Simulation summary

Cu3NaRb4F12 [I4/mmm, no. 139] by r2SCAN => E_hull 0.0 meV per atom, cohesive energy Ec 3.81 eV/atom, D_calc 4.61 g/cc
In2SiF6 [P-3m1, no. 164] by r2SCAN shifted to the HSE06 gap => n(0) 1.78, electronic contribution to the dielectric constant 3.17, n(589 nm) 1.83, zero-frequency electronic birefringence Δn(0) 0.026, birefringence (λ = 589 nm) 0.028, reciprocal dispersive power 20
MgZn2-type Mg2Ba by r2SCAN => density of electronic states at εF 0.82 per eV per atom
PtRh4Y5 [P4/mmm, no. 123] by r2SCAN => interband imaginary permittivity ε″ at 3 eV 8.3, interband imaginary permittivity ε″ at 5 eV 8.8
CaAgAu3 [Cmcm] by r2SCAN => ΔHf -0.4 eV/atom
Ba6Ga2Sn [Immm] by r2SCAN => calculated band-gap energy 0.0 eV
Ag2PdMg3 [P-3m1, no. 164] by r2SCAN => bare conduction-electron plasma energy Ep 8.00 eV, smallest eigenvalue of the unscreened plasma frequency tensor 7.85 eV, lowest bulk plasmon energy 7.87 eV, plasmonic FOM (−Re ε/Im ε) at 633 nm 1.7, solar absorptance αs (opaque) 18 %, T_lum (film thickness 10 nm) 37 %
BiIn2 [Cmcm, no. 63] by r2SCAN+rVV10 => small-sphere absorption in water over the 400–700 nm range 7.4 μm²/μm³, small-sphere absorption in water over the 700–1350 nm range 2.2 μm²/μm³